First-principles data

DFT-r2SCAN run on tau-Hf2Co21B6 finished: formation energy per atom = -0.22 eV per atom
DFT-HSE06 run on MgGeTeO6 (P-31c) finished: formation energy per atom = -1.65 eV per atom
r²SCANh run on LiTl7Ti8W8O40F8 (Cm) finished: formation energy per atom = -2.58 eV per atom
DFT-r2SCAN run on SnV2O7 (Pa-3) finished: formation energy per atom = -2.30 eV per atom
HSEsol run on La3Au3Bi4 (I-43d) finished: formation energy per atom = -0.98 eV per atom
r²SCANh run on wolframite-type zinc molybdenum oxide finished: formation energy per atom = -1.97 eV per atom; vs experiment: ZnMoO4 (P-1): formation enthalpy = -1139.7 kJ/mol
DFT-HSE06 run on Al3O3(PO4) (R3m) finished: formation energy per atom = -2.92 eV per atom
DFT-r2SCAN run on ZrVCo (Amm2) finished: formation energy per atom = -0.15 eV per atom
DFT-r2SCAN run on YRh3P (I4mm) finished: formation energy per atom = -0.98 eV per atom
DFT-r2SCAN run on Ca2PtTiO6 (P21/c) finished: formation energy per atom = -2.60 eV per atom
DFT-r2SCAN run on TlAg7Cr8Zr8S32 (Fmm2) finished: formation energy per atom = -1.17 eV per atom
r²SCAN+rVV10 run on Na4AgCl5 (I4/m) finished: formation energy per atom = -1.85 eV per atom
r²SCAN+rVV10 run on LaEuMg4 (F-43m) finished: formation energy per atom = -0.13 eV per atom
DFT-r2SCAN run on dihafnium nitride (P-3m1) finished: formation energy per atom = -1.36 eV per atom
r²SCAN+rVV10 run on Ti7Sn4 (C2/m) finished: formation energy per atom = -0.40 eV per atom
DFT-PBEsol run on Nb4SnC3 (P63/mmc) finished: formation energy per atom = -0.59 eV per atom
DFT-r2SCAN run on CaPt3O6 (Cmmm) finished: formation energy per atom = -1.25 eV per atom
DFT-r2SCAN run on BaGa2Si2O8 (C2/c) finished: formation energy per atom = -2.78 eV per atom
DFT-r2SCAN run on HfZr31Ga16 (Fmm2) finished: formation energy per atom = -0.53 eV per atom
DFT-r2SCAN run on Sc2CoGeSi (C2/m) finished: formation energy per atom = -0.83 eV per atom
HSE06+D3 run on Dy3In5O12 (Ia-3d) finished: formation energy per atom = -2.40 eV per atom
DFT-r2SCAN run on BaPd3Sn (Imma) finished: formation energy per atom = -0.63 eV per atom
r²SCAN+U run on hexavanadium tridecaoxide (Cm) finished: formation energy per atom = -2.41 eV per atom; vs experiment: V6O13 (C2/m): formation enthalpy = -1062 kcal/mol (298 K)
DFT-r2SCAN run on Mn3GaVSe8 (R3m) finished: formation energy per atom = -0.75 eV per atom